First-principles data

We ran RPBE on Zn diffusion along the coincidence interface of Cu(111) with β-Si3N4(0001) (lattices matched 9:1 by surface cells, in-plane rotation 0°, Si3N4 lattice strained to fit by -0.3% and -0.3%) (remark: the same calculation in r2SCAN missed its lab check; an idealized interface) and found that its Em of the substitutional Zn–Cu vacancy pair along [-101] is 0.84 eV and its Em of the substitutional Zn–Cu vacancy pair along [1-21] is 0.84 eV.